Calculated properties

PBEsol gives the (001) surface of Sc6Rh5Ge (space group Immm) (20.5 Å film) a D(E) averaged from about 0.2 eV below to about 0.2 eV above EF of 0.577 states/eV per atom.
PBEsol predicts that the (11-20) surface of In2CoNiSb2 (space group R3m) (8.7 Å film) has a D(E) averaged from about 0.2 eV below to about 0.2 eV above EF of 0.627 states/eV per atom.
BEEF-vdW gives antimony incorporated on the tin sublattice (Sb_Sn) (site 1 of 4) in tin germanide SnGe (space group R3m) (on 1 of 16 sublattice sites) (remark: doubtful: it includes the strain energy of another functional's geometry) an energy of substitution of 0.34 eV.
r²SCAN+D4 predicts that the intermetallic AuAl (001) surface (space group P4/nmm) (15.8 Å thin film) has a WF of 4.23 eV.
SOGGA gives the Hf₂CSb (112̄0) surface (space group R3̄m) (8.5 Å thin film) a D(E) averaged from about 0.2 eV below to about 0.2 eV above EF of 0.514 states/eV per atom.
LDA gives a neutral Te vacancy (next to 1 Mg and 3 Zn) in MgZn3S2Te2 (space group Pm) (32-atom cell, from the pure elements) (remark: doubtful: it includes the strain energy of another functional's geometry) a defect formation energy of 2.86 eV.
HSE06 predicts that the (001) surface of PtBiS (space group P213) (12.6 Å film) (remark: doubtful) has a theoretical minimum direct band gap of 0.403 eV.
r2SCAN predicts that the (001) surface of MgNi4As2 (space group P42/mnm) (9.1 Å film) has an avg. NN distance rNN of 2.352 Å, a geometric slab thickness excluding atomic radii of 7.695 Å and a closest atom–atom distance of 2.253 Å.
SCAN gives the scheelite-type RbO₄I (001) surface (6.5 Å thin film) a theoretical E_gap of 3.51 eV.
r2SCAN gives a neutral vacant niobium site (Va_Nb) (site 2 of 2) in tantalum niobium phosphide TaNbP₂ (space group C2) (calculated in a cell of 36 atoms) a mean outward displacement of first-shell atoms from the defect site of -0.020 Å and a maximum atomic displacement in the host lattice of 0.066 Å.
r2SCAN gives CoAu3Al6 (space group P3m1) a D(E) averaged from about 0.4 eV below to about 0.4 eV above EF of 0.221 states/eV per atom.
r2SCAN predicts that iodine incorporated on the selenium sublattice (I_Se) (site 1 of 2) in scandium selenide ScSe (space group P6₃/mmc) (on 1 of 16 sublattice sites) has a D(E) averaged from about 0.4 eV below to about 0.4 eV above EF of 0.551 states/eV per atom.